Relaxed structures from a DFT study of these cases:
- N on O's site near the interface of amorphous SiO2 on amorphous InGaZnO4 (model 2)
- N on O's site with added H near the interface of amorphous SiO2 on amorphous InGaZnO4 (model 2)

They can include metastable forms and reference structures, such as a clean host or a free molecule. Learned potentials proposed many of the starting structures, and made any amorphous part.

A periodic cell (Ga20HIn20NO149Si35Zn20, charge +4), relaxed in HSE06:
246
Lattice="11 0 0 0 11 0 0 0 26.7144" pbc="T T T"
O 1.32 6.921 0.081
In 10.89 9.214 0.082
Zn 8.931 1.231 0.167
O 6.924 1.414 0.177
Zn 10.689 3.493 0.55
O 7.174 3.91 0.598
O 6.577 6.868 0.67
Zn 5.79 0.081 0.842
O 6.726 9.427 0.881
Zn 2.835 7.778 1.026
Ga 2.511 10.605 1.031
O 9.628 10.651 0.996
O 9.882 7.991 1.453
Zn 0.005 6.408 1.63
Zn 2.354 2.648 1.696
O 4.182 0.024 1.784
O 9.513 2.479 1.783
O 3.857 6.425 1.809
O 1.552 9.154 1.752
O 0.959 4.198 1.944
O 9.089 5.463 2.011
O 1.559 0.926 2.052
In 8.44 9.304 2.232
Zn 10.426 0.796 2.438
In 7.915 3.51 2.647
In 5.684 6.751 2.578
O 3.415 3.457 3.038
In 2.745 5.391 3.231
O 1.109 6.766 3.28
O 6.562 2.113 3.361
O 7.378 7.784 3.375
Ga 4.472 10.318 3.487
O 6.783 5.196 3.602
Ga 8.493 6.244 3.594
Ga 1.56 8.565 3.563
O 8.828 10.856 3.561
In 0.069 3.584 3.704
O 3.466 8.784 3.753
O 6.235 10.235 3.917
Zn 1.812 0.68 4.036
Zn 4.774 2.495 3.968
O 0.171 1.641 4.247
O 3.705 0.74 4.403
Ga 7.258 0.754 4.412
O 9.218 4.048 4.369
O 4.389 6.291 4.519
O 0.78 9.939 4.541
Zn 10.025 0.164 5.135
O 1.556 4.615 5.09
O 9.379 6.793 5.123
Ga 5.837 5.207 5.289
Zn 6.696 8.765 5.292
Ga 3.733 7.789 5.474
O 8.545 1.331 5.66
O 4.665 3.748 5.675
O 1.799 7.831 5.661
In 0.353 6.315 5.906
O 6.045 1.2 6.127
Ga 2.844 3.679 6.116
O 6.597 6.812 6.108
O 4.821 9.169 6.126
In 9.099 3.157 6.412
O 7.253 4.386 6.407
Ga 0.988 9.494 6.431
O 8.064 9.597 6.406
In 4.16 0.404 6.454
O 2.561 1.914 6.59
Ga 8.309 6.032 6.555
O 10.938 0.005 6.881
O 9.899 5.139 7.03
Zn 7.589 0.367 7.238
O 2.496 10.213 7.173
Zn 6.148 2.877 7.282
O 3.979 6.978 7.316
Ga 0.973 1.374 7.47
O 10.891 2.844 7.503
O 10.77 8.424 7.604
Ga 8.939 8.767 7.758
O 2.765 4.225 7.883
O 1.165 6.298 8.017
Zn 5.871 6.773 7.983
O 7.889 2.181 8.139
O 8.291 7 8.232
In 3.971 9.123 8.176
Zn 0.216 4.508 8.388
Ga 2.936 5.961 8.401
O 4.879 10.99 8.437
Zn 3.181 2.689 8.979
O 5.187 2.797 9.065
O 8.244 9.831 9.093
O 1.661 1.512 9.235
O 6.365 5.302 9.195
Ga 0.653 7.726 9.201
O 5.348 8.125 9.434
O 2.489 8.376 9.536
Ga 8.054 5.789 9.713
Ga 8.394 2.499 9.847
O 3.769 5.831 10.092
In 5.096 0.981 10.221
O 9.824 1.38 10.16
O 9.034 4.272 10.181
Ga 5.146 4.367 10.316
O 0.867 5.01 10.293
Zn 9.624 10.472 10.332
In 6.99 8.892 10.536
O 10.956 8.984 10.493
Ga 0.531 1.701 10.645
N 0.707 6.364 10.671
Ga 4.075 7.527 10.811
O 3.616 3.283 10.899
O 8.085 7.027 11.09
In 1.854 9.811 11.111
O 7.248 2.027 11.227
O 3.524 0.036 11.278
Ga 2.208 4.263 11.428
O 6.054 10.571 11.386
O 0.7 0.369 11.892
Zn 10.155 4.395 11.854
O 6.091 4.696 11.945
O 10.915 6.29 11.885
O 8.569 9.693 11.864
O 0.807 3.043 11.952
O 5.535 7.979 12.034
O 3.005 8.334 12.156
In 9.783 8.079 12.267
In 7.452 0.365 12.673
O 2.635 5.418 12.719
Zn 7.131 3.297 12.782
In 6.747 6.482 12.762
In 4.428 9.873 12.819
Zn 1.729 7.049 13.153
O 9.03 4.002 13.43
In 1.341 1.49 13.524
O 0.573 8.614 13.451
O 8.486 7.182 13.812
O 2.485 10.578 13.84
O 8.974 0.717 13.926
O 6.237 1.988 13.865
O 5.835 10.527 14.183
O 2.734 2.867 14.427
In 3.596 4.984 14.415
O 5.416 6.103 14.423
Si 1.28 9.688 14.475
O 10.974 2.739 14.809
O 0.227 10.884 14.841
Si 9.567 3.663 14.932
Si 5.808 0.933 15.015
O 9.125 9.309 15.127
Si 9.595 10.854 15.104
O 2.344 6.473 15.177
Si 8.392 7.89 15.299
H 0.5 2.863 15.613
O 6.814 8.016 15.618
O 4.349 1.203 15.681
O 8.397 2.898 15.703
Si 5.502 7.118 15.726
O 4.251 8.134 15.717
O 1.729 8.936 15.812
Si 3.388 2.446 15.863
O 10.101 4.846 15.906
O 4.234 3.869 16.167
Si 2.727 7.72 16.156
O 6.792 0.926 16.289
O 9.34 0.546 16.532
O 9.018 7.061 16.504
Si 8.169 1.638 16.714
O 2.225 2.224 16.93
O 5.426 6.097 16.976
Si 9.584 5.721 17.201
Si 4.954 4.645 17.488
O 2.704 7.445 17.716
O 6.162 3.737 17.954
O 8.475 4.888 18.014
O 8.207 2.226 18.202
O 10.716 6.171 18.242
O 0.483 0.825 18.251
Si 1.762 1.808 18.446
O 3.8 4.745 18.573
Si 7.633 3.667 18.655
O 2.957 1.023 19.207
O 1.333 3.161 19.2
Si 2.724 7.865 19.282
O 9.922 9.727 19.283
Si 10.834 0.057 19.532
O 3.18 9.391 19.487
Si 10.996 6.55 19.808
O 1.264 7.54 19.858
Si 3.908 5.325 20.105
O 3.761 6.919 20.056
O 7.555 3.729 20.25
Si 2.711 10.755 20.219
O 9.932 1.117 20.363
O 1.122 10.664 20.443
O 9.819 7.408 20.514
Si 1.319 3.925 20.633
O 0.25 5.141 20.576
O 5.374 5.05 20.62
Si 9.387 8.961 20.65
O 2.77 4.572 20.942
O 7.799 8.995 20.987
Si 6.577 4.341 21.39
O 3.42 0.006 21.633
Si 9.429 0.571 21.805
O 1.043 2.809 21.762
O 9.939 9.984 21.843
O 7.815 0.488 21.899
O 7.334 5.472 22.217
O 5.675 9.86 22.172
Si 7.268 9.97 22.191
O 5.936 3.168 22.293
Si 4.443 10.657 22.823
O 10.039 1.538 22.938
Si 0.466 2.269 23.157
O 9.569 4.948 23.418
O 8.831 7.366 23.394
O 5.02 0.997 23.523
Si 8.226 5.863 23.489
Si 5.365 2.561 23.651
O 7.814 9.678 23.702
O 1.364 1.218 24.022
O 3.75 9.746 23.971
O 3.966 3.251 24.173
O 0.472 3.496 24.205
O 0.881 6.016 24.373
Si 8.839 8.63 24.393
Si 10.73 4.884 24.499
O 6.471 2.843 24.813
O 7.439 5.62 24.85
O 3.14 7.318 24.907
O 10.26 9.16 24.873
Si 3.955 8.699 25.17
O 5.541 8.391 25.36
Si 2.031 6.281 25.467
Si 1.13 1.282 25.625
Si 3.45 3.437 25.68
O 8.126 8.129 25.808
O 2.777 4.88 25.893
O 10.149 4.917 26.05
O 10.71 1.854 26.148
O 2.332 2.325 26.251
O 1.397 10.817 26.257
Si 6.314 2.869 26.418
Si 6.666 8.226 26.486
O 3.51 9.254 26.628
O 4.704 3.101 26.696
In 8.216 5.67 26.708

A periodic cell (Ga20In20O150Si35Zn20), relaxed in r2SCAN:
245
Lattice="11 0 0 0 11 0 0 0 26.7144" pbc="T T T"
O 1.381 6.975 0.036
In 10.979 9.082 0.028
O 7.008 1.485 0.096
Zn 8.962 1.099 0.172
In 8.373 5.91 0.215
Zn 10.654 3.411 0.61
O 7.19 4.03 0.595
O 6.643 7.096 0.723
O 6.755 9.651 0.996
O 9.724 10.509 1.023
Ga 2.527 10.605 1.011
Zn 2.877 7.75 1.093
O 9.765 7.687 1.136
Zn 6.026 0.47 1.408
Zn 0.065 6.245 1.633
O 9.436 2.362 1.737
O 1.533 9.137 1.728
Zn 2.33 2.629 1.837
O 3.885 6.35 1.785
O 4.207 10.951 1.774
O 1.534 0.905 2.022
O 0.918 4.143 1.996
O 9.126 5.336 2.163
In 8.493 9.148 2.23
Zn 10.365 0.744 2.477
In 7.843 3.412 2.617
In 5.704 6.737 2.619
O 6.483 1.792 3.031
O 3.509 3.418 3.079
O 1.149 6.737 3.2
In 2.79 5.359 3.317
O 7.471 7.671 3.434
Ga 1.549 8.504 3.539
Ga 4.371 10.211 3.467
O 8.753 10.765 3.564
O 6.718 5.086 3.651
Ga 8.475 6.038 3.773
O 3.412 8.686 3.818
In 0.039 3.611 3.862
Zn 1.678 0.617 4.023
O 6.104 10.096 4.046
Zn 4.75 2.393 4.146
O 0.039 1.577 4.233
O 3.542 0.609 4.36
Ga 7.147 0.644 4.412
O 9.084 3.918 4.427
O 4.413 6.328 4.494
O 0.73 9.846 4.499
Zn 9.863 0.095 5.184
O 1.499 4.652 5.185
O 9.323 6.674 5.298
Ga 5.743 5.213 5.366
Zn 6.611 8.659 5.376
Ga 3.684 7.686 5.643
O 5.769 1.473 5.702
O 8.331 1.183 5.765
O 4.543 3.831 5.797
O 1.772 7.758 5.817
In 0.24 6.283 6.231
O 6.559 6.788 6.181
Ga 2.752 3.734 6.277
In 4.131 0.344 6.367
O 4.708 9.082 6.351
Ga 0.991 9.462 6.378
O 7.975 9.546 6.429
In 9.001 3.026 6.502
O 7.152 4.338 6.468
O 2.576 1.915 6.604
Ga 8.227 5.929 6.709
O 10.891 10.925 6.808
Zn 6.002 2.852 7.212
O 3.968 6.501 7.177
O 9.755 4.969 7.257
O 2.429 10.306 7.253
Ga 1.002 1.229 7.448
Zn 7.394 0.213 7.452
O 10.834 2.666 7.498
O 10.707 8.355 7.483
Ga 8.876 8.714 7.758
Zn 5.727 6.721 8.028
O 2.435 4.224 8.056
O 5.464 0.07 8.187
O 7.757 2.12 8.194
O 8.22 6.991 8.336
Ga 2.743 6.082 8.449
O 0.881 6.237 8.4
Zn 0.239 4.279 8.514
In 3.971 9.452 8.481
Zn 3.11 2.605 8.992
O 5.081 2.834 8.978
Ga 0.734 8.108 9.102
O 8.224 9.816 9.114
O 1.634 1.407 9.187
O 2.624 7.952 9.243
O 6.273 5.348 9.399
O 5.321 8.083 9.46
Ga 8.009 5.817 9.813
Ga 8.278 2.504 9.893
O 0.448 9.787 9.935
In 5.286 0.974 10.129
O 3.57 5.682 10.177
Zn 9.69 10.512 10.225
O 8.835 4.25 10.344
O 3.657 10.633 10.267
O 9.716 1.458 10.371
Ga 5.038 4.294 10.351
Ga 0.503 1.872 10.535
O 0.657 3.771 10.628
In 6.971 8.841 10.617
O 10.866 7.586 10.728
Ga 4.035 7.455 10.78
O 3.569 3.138 10.938
O 0.04 6.192 11.02
O 7.01 2.033 11.215
Ga 2.317 4.421 11.21
O 8.046 6.991 11.263
In 1.945 10.249 11.34
O 5.94 10.486 11.574
O 8.639 9.732 11.797
Zn 10.042 4.221 11.883
O 1.02 0.979 12.018
O 2.933 8.329 11.995
O 5.507 7.8 12.105
O 5.523 4.739 12.195
O 10.706 6.111 12.435
In 9.673 8.094 12.517
In 7.479 0.358 12.699
O 2.427 5.433 12.662
Zn 6.642 3.303 12.844
In 6.846 6.33 12.936
In 4.539 9.494 13.049
Zn 1.678 7.084 13.194
O 0.533 8.665 13.447
O 10.044 3.417 13.589
O 2.619 10.324 13.64
O 7.832 4.633 13.803
O 6.301 1.793 13.895
O 8.988 0.555 14.004
In 0.985 2.114 13.976
In 3.891 5.087 14.064
O 8.414 7.418 14.06
O 3.24 3.168 14.362
Si 1.34 9.718 14.434
O 5.861 10.378 14.37
O 5.514 6.336 14.588
Si 9.058 4.025 14.721
O 0.311 10.863 14.916
Si 5.848 0.819 15.116
O 2.535 6.546 15.054
Si 9.709 10.876 15.235
O 9.264 9.354 15.534
Si 8.375 8.031 15.575
O 8.354 2.97 15.722
O 4.432 1.264 15.761
Si 3.651 2.669 15.838
O 9.902 4.996 15.763
O 4.288 8.319 15.782
O 1.746 8.949 15.792
Si 5.551 7.311 15.898
O 6.823 8.271 15.933
Si 2.78 7.759 16.099
O 4.583 3.979 16.254
O 6.894 0.881 16.354
O 9.491 0.737 16.584
Si 8.223 1.72 16.732
O 8.88 7.087 16.764
O 2.49 2.484 16.943
Si 9.645 5.741 17.199
O 5.473 6.314 17.167
Si 5.09 4.792 17.564
O 2.751 7.445 17.67
O 6.337 4.001 18.138
O 10.899 6.23 18.11
O 0.684 0.96 18.16
O 8.786 4.832 18.215
O 8.201 2.251 18.258
Si 1.959 1.964 18.373
O 3.903 4.798 18.642
Si 7.778 3.715 18.786
O 3.11 1.127 19.18
O 1.47 3.246 19.226
Si 2.813 7.931 19.213
O 10.045 9.864 19.155
Si 10.98 0.191 19.407
O 3.269 9.469 19.388
Si 0.096 6.627 19.69
O 1.355 7.628 19.82
O 3.855 7.024 20.037
Si 4.001 5.425 20.141
Si 2.825 10.837 20.146
O 10.075 1.245 20.254
O 9.892 7.51 20.345
O 7.665 3.775 20.394
O 1.231 10.755 20.357
O 0.319 5.238 20.515
Si 9.487 9.074 20.504
Si 1.406 4.031 20.636
O 5.46 5.173 20.708
O 7.894 9.1 20.86
O 2.836 4.714 20.994
Si 6.61 4.368 21.48
O 3.513 0.031 21.588
O 7.896 0.595 21.704
Si 9.519 0.675 21.672
O 10.033 10.087 21.709
O 1.112 2.933 21.783
O 5.771 9.923 22.117
Si 7.365 10.081 22.071
O 5.875 3.155 22.257
O 7.299 5.427 22.447
O 10.085 1.618 22.846
Si 4.515 10.672 22.802
Si 0.509 2.335 23.149
O 8.728 7.471 23.398
O 5.079 0.999 23.541
O 9.612 5.071 23.514
Si 8.245 5.942 23.641
O 7.961 9.872 23.57
Si 5.37 2.581 23.663
O 3.789 9.733 23.907
O 1.383 1.251 23.996
O 3.956 3.233 24.184
O 0.471 3.522 24.232
O 0.958 6.026 24.372
Si 8.85 8.768 24.364
Si 10.782 4.926 24.585
O 6.502 2.963 24.768
O 3.249 7.298 24.85
O 10.335 9.162 24.797
O 7.572 5.77 25.066
Si 3.973 8.729 25.166
O 5.565 8.553 25.406
Si 2.121 6.3 25.458
Si 1.148 1.279 25.616
Si 3.474 3.424 25.716
O 8.092 8.486 25.789
O 2.828 4.888 25.906
O 10.704 1.814 26.12
O 10.256 4.936 26.146
O 2.34 2.325 26.247
O 1.43 10.807 26.209
Si 6.395 2.955 26.394
Si 6.677 8.483 26.564
O 3.416 9.211 26.598
O 4.763 3.102 26.681
